1. amorphous ZnSnO3, reaction Zn-O + HF → Zn-F + H-O of one molecule with one Zn-O bond, at one 1.99 Å bond picked as typical, with the attacked Zn bonded to 4 O, and the leaving O to 4 Zn at angles of 90°, 109° and 113° to the bond, in the product: r²SCAN+rVV10 (remark: a learned potential made the glass; other bonds change too; the molecule falls apart with no barrier) Bader charge of the attacked Zn 1.33 e, Bader charge of the leaving O -1.27 e, Bader charge of the molecule's F -0.79 e, Bader charge of the transferred H 0.61 e